Computed values

Q: What does r2SCAN+rVV10 give for the reaction GeCl2(g) + H* → GeHCl2* (insertion in a surface bond) at a surface Ge atom on H-covered Ge(111) (1.25 nm² cell)?
A: The TS distance between the two Ge atoms that become bonded is 2.55 Å, the d(Ge–H) at the TS (bond formed) is 1.71 Å, the transition-state interatomic distance of the Ge–H bond broken in the reaction is 2.01 Å and the lower bound on ν‡ (imaginary mode, absolute value) is 258 cm⁻¹.